Calculations on the reaction Ge-H* + AsH3 → Ge-AsH2* + H2 on H-terminated Si₀.₅Ge₀.₅(100)-(2×1) (one H per dimer atom) (1.22 nm² surface unit cell) with r²SCAN+rVV10 (remark: one random arrangement of the alloy) yield a H-H separation at the saddle point (bond formed in the reaction) of 0.90 angstrom, an As–Ge separation at the saddle point for the bond that forms of 3.04 angstrom, a dTS(Ge–H) of the bond cleaved in the reaction of 1.93 angstrom, a dTS(As–H) of the bond cleaved in the reaction of 1.89 angstrom, a minimum possible magnitude of the transition state's imaginary frequency of 708 cm-1 and a ZPE(TS) − ZPE(separated reactants) of -0.03 eV.
With DFT (r2SCAN), we obtain for Al at the Σ27 (115)[1-10] symmetric tilt grain boundary in fcc Cu (substituting for Cu 2.0 Å from the boundary plane, one solute atom per 1.00 nm²) (remark: this method missed its lab check) a segregation energy ΔE_seg from a bulk Cu substitutional site (negative if bound) of -0.02 eV.
With r²SCAN+rVV10//rev-vdW-DF2, we obtain for the reaction RhCp(CO)* → Rh(Cp)* + CO* on Rh(111) (remark: the same calculation in rev-vdW-DF2 missed its lab check; the slab's lower magnetic state isn't used) an activation energy (Ea) relative to the adsorbed reactant state of 0.31 eV.
With ωB97M-V//r²SCAN+rVV10, we obtain for the reaction HfI2* + F* + HI(g) → HfI3* + HF(g) at a top Hf atom (originally bonded to 5 F and 1 O) on amorphous HfO2 with 6.7 F per nm² (1.19 nm² cell) (remark: not checked against measurements; a state may be metastable; one patch of a glass that a learned potential made; the surface is metastable, as it has a lower form) a ΔE of ligand uptake of 0.50 eV.
With B3LYP-D4/C-PCM, we obtain for the second transition state in the aqueous oxidation of the Si-Si bond of SiH3-SiH3 (a cluster model of silicon) by H2O2 with F⁻ (3 further explicit waters, etchant at 1 mol/L, its parts already together, multistep oxidation; at this point: Si-O forms, Si-Si breaks, O-O breaks and H transfer) a length of the Si–Si bond to the leaving group of 2.441 angstrom and an imaginary frequency (absolute value) of 571 cm-1.
With DFT (PBEsol), we obtain for the band of the bend of OH bonded to Si (mixed with the Si-O stretch of OH bonded to Si; motion of the slab's own bonds; the lower in wavenumber of 2 such; one mode per cell) at the reacting site before the step O-H* + SiMe3Cl → O-SiMe2Cl* + CH4 on amorphous SiO₂ surface model (OH coverage = 4.1 nm⁻²) (1.5 nm² supercell) (remark: such values missed their lab check in r2SCAN+rVV10; one small patch, and a learned potential made the glass; less sure, as it couples to atoms that were held) a harmonic wavenumber of 812 cm-1.
With a mean-field microkinetic model on rev-vdW-DF2 (worse than guessing on published processes), we obtain for AB-type thermal TiSi₂ ALD with TiBr₄ (A) and SiH₃Cl (B) on Si-terminated C49-TiSi₂(021) (lattice constants a < c < b) (doses: 10 Pa for 2 s then 100 Pa for 10 s, with 5 s purges) (remark: this model missed its lab check; some by-products' volatility is assumed; saturation is unsure, as dense layers rebuild the surface; self-limited growth) a net growth per cycle of silicon at a deposition temperature of 300 °C of 1.8 atoms/nm², a net growth per cycle of titanium at a deposition temperature of 300 °C of 0.89 atoms/nm², a net growth per cycle of silicon at a deposition temperature of 400 °C of 3.2 atoms/nm² and a net growth per cycle of titanium at a deposition temperature of 400 °C of 1.6 atoms/nm².
Calculations on W₂As₃ (tungsten arsenide) (C2/m, monoclinic) (r2SCAN-relaxed structure, b < c < a) with LAK + Boltzmann transport with a constant mean free path (remark: the same calculation in r2SCAN missed its lab check; a component's sign depends on the scattering that is assumed) yield a low-field ordinary Hall constant at 295 K, averaged over field directions (positive if hole-like) of 0.008 ×10⁻¹⁰ m³/C.
With LAK on r²SCAN geometries, we obtain for an In atom (bonded to 5 O; 3.76 Å from the defect) at an O vacancy (charge +2; the missing O was bonded to 1 In and 2 Ga; nearest metals Ga at 1.9 Å, In at 2.5 Å, Ga at 2.7 Å, In at 3.4 Å and Ga at 3.5 Å) in amorphous In-Ga oxide (In:Ga = 1:1) (remark: such values missed their lab check, which had only other elements; a learned potential made the glass; includes a lasting rearrangement of the glass; the sign means little, as η is near 1) a ¹¹⁵In quadrupolar coupling constant C_Q of -188 MHz.
Calculations on an excess La atom dissolved in P-doped SiO2 glass with P:Si of 1:8 (charge state q = +2, electron chemical potential at midgap, average over the cells' most stable sites) with DD-PBE0 on r²SCAN geometries (remark: not checked against measurements; the glass is a bond-switching model) yield a solution energy relative to an isolated La atom of -5.81 eV.
Calculations on an H atom (neighbours Ga at 1.62 Å (which has 3 O), Zn at 1.88 Å (3 O); nearest O at 2.55 and 2.59 Å) at an O vacancy holding two H (charge 0; as two H on metals; the missing O was bonded to 2 In, 1 Ga and 1 Zn; nearest metals In at 2.0 Å, Ga at 2.3 Å, In at 2.5 Å, Zn at 2.5 Å and Zn at 3.4 Å) in low-density non-crystalline InGaZnO₄ (mass density 4.75 g/cm³) with LAK on r²SCAN geometries (remark: such values missed their lab check, which had only other elements; a learned potential made the glass) yield a ²H QCC (C_Q) of 0.070 MHz and a quadrupole asymmetry parameter η of 0.19.
Calculations on Nb on Si's site in β-Si3N4 (P63/m) (net spin 1 μB at charge -2 and 0 μB at charge -3) with hybrid DFT (HSE06) (remark: one charge is never the lowest (negative U); one vibration describes it poorly; such barriers missed their lab check, and real ones can be far lower) yield a ΔEb for electron capture, q = -2 (classical, from potential energy curves along the configuration coordinate) of 0.76 eV.
With RPBE//rev-vdW-DF2, we obtain for splitting of chemisorbed SiF₃N(CH₃)₂ into adsorbed SiF₂N(CH₃)₂ and a fluorine adatom on Si-terminated WSi₂(112) with the tetragonal structure (remark: the saddle has no imaginary mode on a rigid slab) a transition-state energy relative to the gas-phase reactant of 0.95 eV.
Calculations on the Mo(CO)(NO)* fragmentation step giving Mo(NO)* + CO* on an Mo(321) slab with harmonic transition-state theory on RPBE//rev-vdW-DF2 (remark: a lower path, on which other bonds change too, may exist) yield a log10(k1/s⁻¹), forward step, T = 200 °C of 2.7, a log10(k1/s⁻¹), forward step, T = 300 °C of 4.5 and a log10(k1/s⁻¹), forward step, T = 400 °C of 5.8.
With ωB97M-V//ωB97X-D3(BJ), we obtain for gaseous IrH(PF3)3 (name: hydridotris(trifluorophosphine)iridium) a P 3p AO contribution to the excess-electron MO (optimized anion) of 32 %, an Ir 5d AO contribution to the excess-electron MO (optimized anion) of 22 %, a H 1s AO contribution to the excess-electron MO (optimized anion) of 20 %, a F 2p AO contribution to the excess-electron MO (optimized anion) of 6 %, an Ir 6s AO contribution to the excess-electron MO (optimized anion) of 5 % and a weight of the relaxed anion's excess-electron orbital outside the span of the occupied free-atom shells of 12 %.
Calculations on Al vacancy in Al3Zr (I4/mmm) (D023 structure) with DFT (PBEsol) (remark: the same calculation in r2SCAN missed its lab check on diffusion in compounds) yield an effective E_f of the defect in stoichiometric material at 300 °C of 1.62 eV.